First-principles data

[DFT-PBEsol] orthorhombic As2 B3 P1 in #44, (100) plane strained biaxially by +0.8%: lowest zone-center optical phonon frequency (negative if imaginary) = 179.8 cm⁻¹